At the r2SCAN+rVV10 level, monoclinic TiS₃(001) on tetragonal Ag₄SiO₄(111) shows an ideal work of separation of 0.40 J/m2, a shortest interfacial contact distance of 2.52 Å and an interface dipole potential of -0.60 eV.

At the r2SCAN with HSE06 band edges level, CoSi deposited on Si(001) (remark: this method failed its lab check) shows a Schottky barrier height for electrons of 0.68 eV and a Schottky barrier height for holes of 0.44 eV. In the lab, CoSi on Si shows a Schottky barrier for electrons of 0.68 eV (n-type) and a Schottky barrier for holes of 0.38 eV (p-type).

At the r2SCAN+rVV10 with HSE06 band edges level, rhombohedral MoS₂(0001)/hexagonal MoSe₂(0001) shows a barrier height for holes going from MoS₂ to MoSe₂ of -0.40 eV and a barrier height for electrons going from MoSe₂ to MoS₂ of -0.39 eV.

At the r2SCAN+rVV10 with HSE06 band edges level, zircon-type TaBO₄(110)/orthorhombic LaAsTe(001) shows a barrier height for holes going from TaBO₄ to LaAsTe of -4.18 eV and a barrier height for electrons going from LaAsTe to TaBO₄ of 0.66 eV.

At the r2SCAN+rVV10 with HSE06 band edges level, α-BiTaO₄(010)/palmierite-type Ba₃P₂O₈(0001) shows a barrier height for holes going from BiTaO₄ to Ba₃P₂O₈ of 0.34 eV and a barrier height for electrons going from Ba₃P₂O₈ to BiTaO₄ of -2.50 eV.

At the r2SCAN+rVV10 with HSE06 band edges level, Cu₃Au(111) deposited on La₂O₃(0001) shows a Schottky barrier height for electrons of 2.45 eV.

At the r2SCAN level, TaAl₃ deposited on c-BN(110) shows a specific interface energy γi of 3.44 J/m2.

According to r2SCAN+rVV10, tetragonal CdZnTe₂(112) [zincblende (110)]/zinc-blende ZnTe(110) (remark: not checked against measurements) has a barrier height for holes going from CdZnTe₂ to ZnTe of 0.01 eV and a barrier height for electrons going from ZnTe to CdZnTe₂ of -0.45 eV.

According to HSE06 + SOC, GaP/AlAs0.1875P0.8125 on In0.0625Ga0.9375P(001) has a barrier height for electrons going from GaP to AlAs₀.₁₈₇₅P₀.₈₁₂₅ of -0.534 eV, a barrier height for holes going from GaP to AlAs₀.₁₈₇₅P₀.₈₁₂₅ of 0.466 eV, a theoretical energy gap of GaP of 2.149 eV and a theoretical energy gap of AlAs₀.₁₈₇₅P₀.₈₁₂₅ of 2.081 eV.

According to r2SCAN+rVV10 with HSE06 band edges, tetragonal YSi₂(103) deposited on monoclinic ScAl₃N₄(010) [wurtzite (11-20)] (remark: this method failed a lab check: a barrier's change between two metals on one substrate) has a Schottky barrier height for electrons of 1.78 eV and a Schottky barrier height for holes of 3.26 eV.

According to r2SCAN+rVV10 with HSE06 band edges, trigonal NiTe₂(0001) deposited on TiO₂(101) (I4₁/amd) (remark: this method failed a lab check: a barrier's change between two metals on one substrate) has a Schottky barrier height for electrons of 0.26 eV and a Schottky barrier height for holes of 3.33 eV.

According to r2SCAN with HSE06 band edges, CrB deposited on AlGaAs₂(001) (remark: this method failed its lab check) has a Schottky barrier height for electrons of 0.72 eV and a Schottky barrier height for holes of 1.02 eV.

At the HSE06 + SOC level, the junction between In₀.₀₆₂₅Al₀.₃₁₂₅Ga₀.₆₂₅As₀.₂₅P₀.₇₅ and InₓGa₁₋ₓAs (x = 0.3125), strained to GaAs (110) shows a barrier height for electrons going from In₀.₀₆₂₅Al₀.₃₁₂₅Ga₀.₆₂₅As₀.₂₅P₀.₇₅ to In₀.₃₁₂₅Ga₀.₆₈₇₅As of -0.448 eV, a barrier height for holes going from In₀.₀₆₂₅Al₀.₃₁₂₅Ga₀.₆₂₅As₀.₂₅P₀.₇₅ to In₀.₃₁₂₅Ga₀.₆₈₇₅As of -0.605 eV, a theoretical energy gap of In₀.₀₆₂₅Al₀.₃₁₂₅Ga₀.₆₂₅As₀.₂₅P₀.₇₅ of 1.954 eV and a theoretical energy gap of In₀.₃₁₂₅Ga₀.₆₈₇₅As of 0.901 eV.

At the r2SCAN level, ScH₂ deposited on ZnS(001) shows a specific interface energy γi of -0.83 J/m2.

According to r2SCAN, TaB deposited on GaN(000-1) has a specific interface energy γi of 1.67 J/m2.

According to r2SCAN with HSE06's opening, an a-SiO₂/mostly crystalline HfO₂ interface with a 50/50 C/Ta mixed-oxide layer (remark: a learned potential made the glass) has a theoretical energy gap of the slab of 4.730 eV.